Calculations on Br substituting for Se (site 3 of 5) in NbMo3S3Se5 in Cm (1 in 10) with r²SCAN+D3(BJ) yield an energy of substitution of 0.56 eV.

Calculations on HfNi2Si2 in I4/mmm with rev-vdW-DF2 yield an electronic DOS in a window of about ±0.4 eV centered on the Fermi energy of 0.535 states/eV per atom.

With DFT-HSE06, we obtain for the Ga(Zn) defect in TaRh2Zn in I4/mmm (1 in every 8 substituted) an electronic DOS in a window of about ±0.4 eV centered on the Fermi energy of 0.260 states/eV per atom.

Calculations on the neutral V(Ni) defect in Hf2NiSi2 in C2/m (calculated in a cell of 30 atoms) with HSEsol (remark: doubtful: the average over energy may be far from the value at the Fermi level itself, and can even change the other way) yield an electronic DOS in a window of about ±0.4 eV centered on the Fermi energy of 0.362 states/eV per atom.

With DFT-r2SCAN, we obtain for the (100) surface of BaAg2Al2 in I4/mmm (6.7 Å film) a ⟨dNN⟩ of 2.770 Å, a film thickness measured between the outermost atomic centers of 4.673 Å and a minimum distance between any two atoms of 2.530 Å.

Calculations on the Bi(Sn) defect (next to 4 S and 2 Se) in Hf2Sn2S7Se in Pm (1 in every 4 substituted) with rVV10 (remark: doubtful) yield an energy of substitution of 0.76 eV.

Calculations on the (100) facet of HfRuPtSi2 in I-4m2 (3.9 Å thick film) with DFT-PBEsol yield a surface formation energy of 2.04 J m-2.

With PET-OMat-S (machine-learned potential), we obtain for the (001) facet of YRuSn2 in Cmcm (11.0 Å thick film) a surface formation energy of 1.05 J m-2.